First-principles data

1. SrMg5P4 (P-3m1, trigonal): PET-OMat-S+D3(BJ) (machine-learned potential) stiffness matrix element C44 41.91 GPa, Voigt-Reuss-Hill Poisson ratio ν_VRH 0.258, longitudinal acoustic velocity (polycrystalline average) 6.423 km/s, transverse acoustic velocity vT in polycrystalline form 3.667 km/s, Debye temperature from elastic constants 442.8 K
2. YZrNi4Al2 (P-6m2, hexagonal): PET-OMat-S (machine-learned potential) stiffness matrix element C44 46.42 GPa, Voigt-Reuss-Hill Poisson ratio ν_VRH 0.307, longitudinal acoustic velocity (polycrystalline average) 5.449 km/s, transverse acoustic velocity vT in polycrystalline form 2.877 km/s, Debye temperature from elastic constants 383.9 K
3. CdZn3S3Se (R3m, rhombohedral): Stillinger-Weber (force field) stiffness matrix element C44 34.36 GPa, Voigt-Reuss-Hill Poisson ratio ν_VRH 0.304, longitudinal acoustic velocity (polycrystalline average) 5.352 km/s, transverse acoustic velocity vT in polycrystalline form 2.839 km/s, Debye temperature from elastic constants 337.9 K
4. Zn4STe3 (P3m1): PET-MAD-S 1.6 (machine-learned potential) stiffness matrix element C44 22.34 GPa, Voigt-Reuss-Hill Poisson ratio ν_VRH 0.286, longitudinal acoustic velocity (polycrystalline average) 4.021 km/s, transverse acoustic velocity vT in polycrystalline form 2.203 km/s, Debye temperature from elastic constants 246.1 K
5. B7NAs6 (R3, rhombohedral): PET-OMat-S (machine-learned potential) stiffness matrix element C44 123.3 GPa, Voigt-Reuss-Hill Poisson ratio ν_VRH 0.154, longitudinal acoustic velocity (polycrystalline average) 7.975 km/s, transverse acoustic velocity vT in polycrystalline form 5.099 km/s, Debye temperature from elastic constants 717.3 K
6. LiZnSBr (P3m1): PET-OMat-S (machine-learned potential) stiffness matrix element C44 11.15 GPa, Voigt-Reuss-Hill Poisson ratio ν_VRH 0.312, longitudinal acoustic velocity (polycrystalline average) 4.282 km/s, transverse acoustic velocity vT in polycrystalline form 2.238 km/s, Debye temperature from elastic constants 264.5 K
7. AuCu6Si (P-6m2): DFT (PBEsol) stiffness matrix element C44 43.86 GPa, Voigt-Reuss-Hill Poisson ratio ν_VRH 0.362, longitudinal acoustic velocity (polycrystalline average) 4.803 km/s, transverse acoustic velocity vT in polycrystalline form 2.235 km/s, Debye temperature from elastic constants 325.2 K
8. InLaCuGa2 (I-4m2, tetragonal): MACE-MPA-0 (machine-learned potential) stiffness matrix element C44 43.16 GPa, Voigt-Reuss-Hill Poisson ratio ν_VRH 0.274, longitudinal acoustic velocity (polycrystalline average) 4.165 km/s, transverse acoustic velocity vT in polycrystalline form 2.323 km/s, Debye temperature from elastic constants 279.0 K
9. InGa6As7 (I-4m2, tetragonal): GFN1-xTB (tight binding) stiffness matrix element C44 31.05 GPa, Voigt-Reuss-Hill Poisson ratio ν_VRH 0.305, estimated Vickers hardness (empirical correlation) 3.951 GPa, longitudinal acoustic velocity (polycrystalline average) 4.237 km/s, transverse acoustic velocity vT in polycrystalline form 2.245 km/s, Debye temperature from elastic constants 258.4 K
10. ZrPtS3Te (P3m1): rVV10 stiffness matrix element C44 12.26 GPa, Voigt-Reuss-Hill Poisson ratio ν_VRH 0.257
11. Be4ZnSe5 (I-4m2): SevenNet-l3i5 (machine-learned potential) stiffness matrix element C44 50.26 GPa, Voigt-Reuss-Hill Poisson ratio ν_VRH 0.274, longitudinal acoustic velocity (polycrystalline average) 5.320 km/s, transverse acoustic velocity vT in polycrystalline form 2.966 km/s, Debye temperature from elastic constants 370.9 K
12. BeInAlS4 (I-4, tetragonal): DFT (PBEsol) stiffness matrix element C44 40.69 GPa, highest Gamma-point phonon wavenumber of the calculated cell 544.4 1/cm, Voigt-Reuss-Hill Poisson ratio ν_VRH 0.265, longitudinal acoustic velocity (polycrystalline average) 5.258 km/s, transverse acoustic velocity vT in polycrystalline form 2.974 km/s, Debye temperature from elastic constants 359.9 K
13. MgTiFe4 (F-43m, cubic): DFT (PBEsol) (remark: doubtful) stiffness matrix element C44 107.2 GPa, largest on-site spin moment 1.563 Bohr magnetons, Voigt-Reuss-Hill Poisson ratio ν_VRH 0.260, longitudinal acoustic velocity (polycrystalline average) 6.639 km/s, transverse acoustic velocity vT in polycrystalline form 3.780 km/s, Debye temperature from elastic constants 540.5 K
14. Cd2Mn5Te7 (R3m): MACE-MPA-0 (machine-learned potential) (remark: not the ground state) stiffness matrix element C44 10.66 GPa, Voigt-Reuss-Hill Poisson ratio ν_VRH 0.355, longitudinal acoustic velocity (polycrystalline average) 3.421 km/s, transverse acoustic velocity vT in polycrystalline form 1.624 km/s, Debye temperature from elastic constants 167.7 K
15. ordered Sc0.2In0.8N (I-4m2, tetragonal): MACE-MPA-0 (machine-learned potential) stiffness matrix element C44 58.14 GPa, Voigt-Reuss-Hill Poisson ratio ν_VRH 0.324, longitudinal acoustic velocity (polycrystalline average) 5.303 km/s, transverse acoustic velocity vT in polycrystalline form 2.705 km/s, Debye temperature from elastic constants 359.0 K
16. CdZn5Se3Te3 (P3m1, trigonal): PET-OMAD-S (machine-learned potential) stiffness matrix element C44 18.24 GPa, Voigt-Reuss-Hill Poisson ratio ν_VRH 0.318, longitudinal acoustic velocity (polycrystalline average) 3.780 km/s, transverse acoustic velocity vT in polycrystalline form 1.952 km/s, Debye temperature from elastic constants 219.4 K
17. Ga3AlBN5 (R3m, rhombohedral): PET-MAD-S 1.6 (machine-learned potential) stiffness matrix element C44 99.08 GPa, Voigt-Reuss-Hill Poisson ratio ν_VRH 0.351, estimated Vickers hardness (empirical correlation) 10.44 GPa
18. Mo2ZrCN2 (P3m1, trigonal): PET-MAD-S 1.6 (machine-learned potential) stiffness matrix element C44 59.33 GPa, Voigt-Reuss-Hill Poisson ratio ν_VRH 0.381, longitudinal acoustic velocity (polycrystalline average) 6.563 km/s, transverse acoustic velocity vT in polycrystalline form 2.875 km/s, Debye temperature from elastic constants 435.1 K
19. Ag2CuNbTe4 (P-42m): PET-OMAD-S (machine-learned potential) stiffness matrix element C44 11.93 GPa, Voigt-Reuss-Hill Poisson ratio ν_VRH 0.268, longitudinal acoustic velocity (polycrystalline average) 2.567 km/s, transverse acoustic velocity vT in polycrystalline form 1.445 km/s, Debye temperature from elastic constants 155.5 K
20. MgCdZnTe3 (P6_3mc, hexagonal): PET-OMAD-S (machine-learned potential) stiffness matrix element C44 12.51 GPa, Voigt-Reuss-Hill Poisson ratio ν_VRH 0.337, longitudinal acoustic velocity (polycrystalline average) 3.420 km/s, transverse acoustic velocity vT in polycrystalline form 1.696 km/s, Debye temperature from elastic constants 178.8 K
21. Mg6PtAg (I4/mmm, tetragonal): PET-OMat-S (machine-learned potential) stiffness matrix element C44 51.47 GPa, Voigt-Reuss-Hill Poisson ratio ν_VRH 0.292, longitudinal acoustic velocity (polycrystalline average) 4.190 km/s, transverse acoustic velocity vT in polycrystalline form 2.270 km/s, Debye temperature from elastic constants 280.1 K
22. ordered GaAs0.2Sb0.8 (R3m, rhombohedral): PET-OMAD-S (machine-learned potential) stiffness matrix element C44 24.08 GPa, Voigt-Reuss-Hill Poisson ratio ν_VRH 0.273, estimated Vickers hardness (empirical correlation) 4.114 GPa, longitudinal acoustic velocity (polycrystalline average) 3.970 km/s, transverse acoustic velocity vT in polycrystalline form 2.219 km/s, Debye temperature from elastic constants 244.2 K
23. ordered GaTe0.5Se0.5 (R-3m, rhombohedral): PET-OMAD-S (machine-learned potential) stiffness matrix element C44 20.44 GPa, Voigt-Reuss-Hill Poisson ratio ν_VRH 0.336, longitudinal acoustic velocity (polycrystalline average) 3.671 km/s, transverse acoustic velocity vT in polycrystalline form 1.825 km/s, Debye temperature from elastic constants 216.9 K
24. YAgS2 (P-3m1, trigonal): hybrid DFT (HSE06) stiffness matrix element C44 -1.48 GPa